Computed values

At the r2SCAN level, Ga$_{3}$Ni$_{2}$Eu in Cmcm, orthorhombic shows a Eu-site V$_{zz}$ of -11.0 ×10²¹ V/m², a europium electric field gradient (EFG) asymmetry parameter of 0.40, a magnitude of the Eu quadrupole coupling constant of 240 MHz, a highest ν$_{NQR}$(Eu) of 70.0 MHz, a Ni-site V$_{zz}$ of 1.70 ×10²¹ V/m² and a nickel electric field gradient (EFG) asymmetry parameter of 0.72.
At the r2SCAN level, W$_{3}$TeO$_{12}$ in P1, triclinic shows a Te-site V$_{zz}$ of -1.08 ×10²¹ V/m² and a tellurium electric field gradient (EFG) asymmetry parameter of 0.28.